First-principles data

formula & system & theory & remark & initial-state contribution to the O 1s binding energy shift from the average over O atoms in the defect-free film [eV] & O 1s binding energy shift in the initial-state approximation, relative to the same atom without the defect [eV] \\
\hline
amorphous InGaZnO4 of low density (5.53 g/cm³) & O atom (bonded to 3 In; 3.85 Å from the defect) at interstitial H (charge -1; as H on metal; nearest metals Ga at 1.6 Å, Zn at 1.7 Å, Ga at 3.1 Å, Ga at 3.1 Å and Ga at 3.1 Å) & DFT-r2SCAN & not checked against measurements; a learned potential made the glass; usually not the lowest form at this charge; without the cell's charged background, about 0.2 eV higher per unit of positive charge; with the core hole its sign may differ & -0.87 & -0.11 \\